formula	space group	theory	result
RaSrCrAmO6	C2/c, #15	r2SCAN+U	magnetic moment 0.10 μB/atom
PbUV2O9	P21/c	DFT (r2SCAN)	hole mass (at 6° from a) 2.5 m_e; hole mass (along b) 3.5 m_e; hole mass (at 6° from the normal to the ab plane) 3.8 m_e
iron palladium antimonide (FePdSb6)	C2/m, #12	DFT (r2SCAN)	field gradient Vzz (Fe) -1.21 ×10²¹ V/m²; field gradient's asymmetry (Fe) 0.76
Sr2CaIn2Bi4	C2/m	r2SCAN+rVV10	quadrupole coupling size (Ca) 1.22 MHz; highest NQR line (Ca) 0.241 MHz; field gradient Vzz (In) 8.40 ×10²¹ V/m²; field gradient's asymmetry (In) 0.84; quadrupole coupling size (In) 157 MHz; highest NQR line (In) 24.6 MHz
LaMg2Ni2	I4/mmm	DFT (r2SCAN)	nearest neighbours (Ni–Ni) 2.35 Å; nearest neighbours (Mg–Ni) 2.69 Å; nearest neighbours (La–Ni) 3.11 Å
Ti6Ir2N	C2/m	DFT (r2SCAN)	resistivity times mean free path along worst axis 15.4 ×10⁻¹⁶ Ω m²
europium yttrium telluride (EuY2Te4)	P2/m, #10	r2SCAN+rVV10	field gradient Vzz (Eu) -4.67 ×10²¹ V/m²; field gradient's asymmetry (Eu) 0.27; quadrupole coupling size (Eu) 102 MHz; highest NQR line (Eu) 30.2 MHz
Li2S2O6·2H2O	Pnma	r2SCAN+rVV10	mean Bader basin volume (Li) 3.2 Å³; mean Bader basin volume (H) 1.8 Å³; mean Bader basin volume (S) 5.4 Å³; mean Bader basin volume (O) 15.7 Å³
intermetallic IrAu3Zn4	P4/mmm, #123	DFT (r2SCAN)	shear modulus 36.9 GPa; Young's modulus 102 GPa; Poisson ratio 0.39; density 14.4 g/cm³; hydrostatic bulk modulus 153 GPa; universal anisotropy index 2.9
lanthanum rhodium platinum phosphide (La2RhPt3P4)	P-4m2, #115	DFT (r2SCAN)	electrons per atom (filled shells, La 5d) 2.2; band centre from the Fermi level (filled shells, La 5d) -3.32 eV; electrons per atom (filled shells, La 4f) 0.2; band centre from the Fermi level (filled shells, La 4f) -2.27 eV; electrons per atom (filled shells, Rh 4d) 8.3; band centre from the Fermi level (filled shells, Rh 4d) -2.66 eV
Cs2SnBr2Cl2	I4/mmm, #139	r2SCAN+rVV10	quadrupole coupling size (Cl) 19.0 MHz; highest NQR line (Cl) 9.52 MHz
EuRhIn	Pnma	DFT (r2SCAN)	elastic constant (C11) 106 GPa; elastic constant (C12) 58.4 GPa; elastic constant (C13) 55.3 GPa; elastic constant (C22) 97.4 GPa; elastic constant (C23) 78.3 GPa; elastic constant (C33) 123 GPa
TiTa5Ru6	Immm	DFT (r2SCAN)	states at the Fermi level per eV per atom of its element (Ti 3d) 0.43; states at the Fermi level per eV per atom of its element (Ta 5d) 0.80; states at the Fermi level per eV per atom of its element (Ru 4d) 0.60
La3FeSiS7	P6_3, #173	DFT (r2SCAN)	mean spins with what they induce (Fe) 2.94 μB
yttrium silver silicide (YAgSi2)	Cmcm, #63	DFT (r2SCAN)	volume 18.7 Å³/atom
silver gold antimonide (Ag2Au6Sb)	C2/m, #12	DFT (r2SCAN)	reflectance (450 nm) 60 %; reflectance (550 nm) 67 %; reflectance (633 nm) 73 %; reflectance (650 nm) 74 %
intermetallic CsTi3Bi5	P6/mmm, #191	r2SCAN+rVV10	formation energy -0.39 eV/atom
La2GeTe	Pmmn	r2SCAN+rVV10	band centre from the Fermi level (filled shells, Ge 4p) -0.77 eV; electrons per atom (filled shells, Te 5s) 1.6; band centre from the Fermi level (filled shells, Te 5s) -11.29 eV; electrons per atom (filled shells, Te 5p) 4.5; band centre from the Fermi level (filled shells, Te 5p) -3.03 eV
yttrium iridium germanide (Y5Ir4Ge10)	P4/mbm, #127	DFT (r2SCAN)	electrons per atom (filled shells, Ge 4p) 2.8; band centre from the Fermi level (filled shells, Ge 4p) -3.43 eV
intermetallic Nb14RuPd	Cmmm, #65	DFT (r2SCAN)	mean Bader basin volume (Nb) 17.1 Å³; mean Bader basin volume (Ru) 20.4 Å³; mean Bader basin volume (Pd) 19.7 Å³
intermetallic TiCoPdSn	I-4m2, #119	DFT (r2SCAN)	site moments (Ti) -0.23 μB; site moments (Co) 1.53 μB; site moments (Pd) 0.06 μB
indium iridium selenide (InIrSe3)	C2/m, #12	r2SCAN+rVV10 shifted to the HSE06 gap	refractive index at long wavelengths 3.67; electronic permittivity 13.5; refractive index at 589 nm 3.96; birefringence at long wavelengths 0.532; birefringence at 589 nm 1.686; onset of direct absorption at 1 per μm 1.16 eV
magnesium chromium vanadium oxide (Mg2CrV3O8)	R-3, #148	r2SCAN+U	field gradient Vzz (Mg) 0.29 ×10²¹ V/m²; field gradient's asymmetry (Mg) 0.00; quadrupole coupling size (Mg) 1.39 MHz; highest NQR line (Mg) 0.418 MHz; field gradient Vzz (Cr) -0.12 ×10²¹ V/m²; field gradient's asymmetry (Cr) 0.00
GdNiAl4	Cmcm	DFT (r2SCAN)	electrons per atom (filled shells, Gd 5d) 2.5; band centre from the Fermi level (filled shells, Gd 5d) -2.53 eV; electrons per atom (filled shells, Gd 4f) 7.0; band centre from the Fermi level (filled shells, Gd 4f) -5.14 eV; electrons per atom (filled shells, Ni 3d) 8.9; band centre from the Fermi level (filled shells, Ni 3d) -2.58 eV